DFT results

[DFT-PBEsol] AgCuTl2S4 in I-42m, +3.6% biaxial strain in the (001) plane, other dimensions held: strain energy = 22.88 meV/atom, average in-plane stress (σ_xx + σ_yy)/2 (tensile > 0) = 4.020 GPa
[PET-OMAD-S (machine-learned potential)] Cs2HfCl4Br2 in C2/m, biaxial ε_∥ = +2%, (100) plane: strain energy = 1.454 meV/atom, average in-plane stress (σ_xx + σ_yy)/2 (tensile > 0) = 0.314 GPa
[r2SCAN+rVV10] 2H-BaNiO3 in P63/mmc, -0.75% biaxial strain in the (10-10) plane: strain energy = 1.119 meV/atom, average in-plane stress (σ_xx + σ_yy)/2 (tensile > 0) = -1.863 GPa
[DFT-r2SCAN] α-GeTe, uniaxially strained by +1% along [1-100]: strain energy = 0.557 meV/atom, uniaxial tensile stress (negative in compression) = 0.629 GPa
[rigid-ion Morse (force field)] alpha-SrSiO3 in C2/c, +3.6% biaxial strain in the (001) plane: strain energy = 6.627 meV/atom, average in-plane stress (σ_xx + σ_yy)/2 (tensile > 0) = 1.826 GPa
[MACE-MPA-0 (machine-learned potential)] SrTiF6 in R-3m, -0.75% biaxial strain in the (0001) plane: strain energy = 0.509 meV/atom, average in-plane stress (σ_xx + σ_yy)/2 (tensile > 0) = -0.816 GPa
[TM] LiAlI4 in I-4, -0.5% biaxial strain in the (100) plane (remark: doubtful: the cell may not be fully relaxed): strain energy = -0.932 meV/atom, average in-plane stress (σ_xx + σ_yy)/2 (tensile > 0) = -0.088 GPa
[SevenNet-l3i5 (machine-learned potential)] zinc sulfide (ZnS) in P3m1, +2.4% biaxial strain in (0001), no Poisson relaxation: strain energy = 11.34 meV/atom, average in-plane stress (σ_xx + σ_yy)/2 (tensile > 0) = 3.543 GPa
[PBEsol+D3(BJ)+SOC] BeTe in F-43m, -1.5% uniaxial strain along [110]: strain energy = 1.706 meV/atom, uniaxial tensile stress (negative in compression) = -1.708 GPa
[GAM] K2Na2MgZn3P4 in Fmm2, uniaxially strained by +3% along [100]: strain energy = 3.722 meV/atom, uniaxial tensile stress (negative in compression) = 1.754 GPa
[PET-OMAD-S (machine-learned potential)] Cu3AsS4 in P-43m, biaxial ε_∥ = +2.4%, (001) plane: strain energy = 4.679 meV/atom, average in-plane stress (σ_xx + σ_yy)/2 (tensile > 0) = 1.742 GPa
[DFT-r2SCAN] hexagonal BaBr2 in P-62m, +1.5% uniaxial strain along [1-100]: strain energy = 0.735 meV/atom, uniaxial tensile stress (negative in compression) = 0.459 GPa
[DFT (LDA)] cuprite Cu2O, shear strain of +1.5% between the [110] and [001] directions: strain energy = -0.040 meV/atom, shear component of the stress tensor = -0.126 GPa
[DFT-PBEsol] Ag2GeS3 in Cc, biaxial ε_∥ = -0.5%, (010) plane: strain energy = 0.289 meV/atom, average in-plane stress (σ_xx + σ_yy)/2 (tensile > 0) = -0.430 GPa
[MACE-MPA-0 (machine-learned potential)] powellite (CaMoO4), uniaxially strained by +1% along [001]: strain energy = 0.375 meV/atom, uniaxial tensile stress (negative in compression) = 0.866 GPa
[DFT-r2SCAN] cadmium mercury sulfide (Cd5Hg3S8) in P3m1, biaxial ε_∥ = -2%, (0001) plane: strain energy = 5.910 meV/atom, average in-plane stress (σ_xx + σ_yy)/2 (tensile > 0) = -1.855 GPa
[PET-OMat-S (machine-learned potential)] yttrium indium gallium phosphide (Y6In2GaP3) in C2/m, biaxial ε_∥ = -0.5%, (010) plane: strain energy = 0.467 meV/atom, average in-plane stress (σ_xx + σ_yy)/2 (tensile > 0) = -0.575 GPa
[DFT-PBEsol] strontium tantalum niobium fluoride (Sr2TaNbF14) in Pm, biaxial ε_∥ = +0.75%, (001) plane: strain energy = 0.391 meV/atom, average in-plane stress (σ_xx + σ_yy)/2 (tensile > 0) = 0.627 GPa
[MS0] tin silicide (SnSi7) in R3m, -3% biaxial strain in (0001), no Poisson relaxation: strain energy = 30.38 meV/atom, average in-plane stress (σ_xx + σ_yy)/2 (tensile > 0) = -7.645 GPa
[r2SCAN+D3(BJ)-ATM] aluminum tungsten oxide (Al2WO6) in P-31m, -3.6% biaxial strain in (0001), no Poisson relaxation: strain energy = 52.31 meV/atom, average in-plane stress (σ_xx + σ_yy)/2 (tensile > 0) = -27.20 GPa
[DFT-PBEsol] Pb3Sn2SeTe4 in R-3m, biaxial ε_∥ = -0.8%, (11-20) plane: strain energy = 1.206 meV/atom, average in-plane stress (σ_xx + σ_yy)/2 (tensile > 0) = -0.778 GPa
[DFT-r2SCAN] B2 RhIn, biaxial ε_∥ = -2%, (001) plane (remark: doubtful): strain energy = -2.102 meV/atom
[DFT (LDA)] Al4N3P in Pm, biaxial ε_∥ = +3%, (001) plane: strain energy = 19.64 meV/atom, average in-plane stress (σ_xx + σ_yy)/2 (tensile > 0) = 8.389 GPa
[DFT-PBEsol] CaO3 in Aea2, +1.5% biaxial strain in the (001) plane: strain energy = 2.053 meV/atom, average in-plane stress (σ_xx + σ_yy)/2 (tensile > 0) = 1.863 GPa